Calculations on an ultrathin sheet of SSeW (space group P-3m1) (1-layer) with r2SCAN meta-GGA (remark: doubtful) yield a CBM effective mass of 0.35 m₀. Calculations on Ag at the Ni position (site 4 of 6) in ordered NiGe0.125Si0.875 (space group Cm) (dopant: Ag, 6.25%) with r2SCAN meta-GGA yield a N(E) within ~0.4 eV of EF of 0.290 states/eV per atom. With r2SCAN meta-GGA, we obtain for neutral antisite Pt on the Si sublattice in ordered Pt2Si0.5Ge0.5 (space group Cmmm) (relative to the pure elements, supercell of 24 atoms) (remark: doubtful: it includes the strain energy of another functional's geometry) a ΔEf of 3.02 eV. With PET-OMat-S+D3(BJ) (machine-learned potential), we obtain for the (010) surface of ordered Sc0.75In0.25N (space group C2/m) (6.5-Å-thick slab) a surface energy per unit area of 2.67 J/m2. With DFT (PBEsol), we obtain for ordered Al0.25Ga0.75P (space group P-43m) a volume of 20.6 Å^3/atom. Calculations on cesium thallium tin chloride (Cs3TlSn2Cl12) (space group P-4m2) with PET-OMat-S (machine-learned potential) yield a volume of 33.4 Å^3/atom. With DFT (PBE), we obtain for the (11-20) surface of CSTiZr (space group R3m) (10.0-Å-thick slab) a surface energy per unit area of 1.91 J/m2. Calculations on a (11-20) film of NaBiS2 (about 8 Å thick ({110} on the underlying cubic axes)) with HSE06 hybrid DFT yield a calculated min. direct gap of 2.660 eV.